Computed values

| Compound | System | Method | Length of the newly formed F-Zn bond in the product [Å] | Length of the newly formed B-O bond in the product [Å] |
|---|---|---|---|---|
| pristine wurtzite ZnO(10$\bar{1}$0) | ligand transfer O* + BF3 → O-BF2* + F*, which hands F to a top Zn atom (originally bonded to 3 O), 1.34 nm² cell | r2SCAN+rVV10 | 1.93 | 1.35 |